gas-phase dissociative ionization e⁻ + GeMe(OH) → Ge(OH)⁺ + CH3 + 2 e⁻ / PBE0-D3(BJ)//ωB97X-D3(BJ) (remark: not checked against measurements) / reaction threshold energy from thermochemistry at 0 K 9.64 eV
the gas-phase ion-pair formation e⁻ + Rh(allyl)(CO)2 → Rh(allyl)(CO)⁻ + CO⁺ + e⁻ / PBE0-D3(BJ)//ωB97X-D3(BJ) (remark: not checked against measurements) / reaction threshold energy from thermochemistry at 0 K 15.10 eV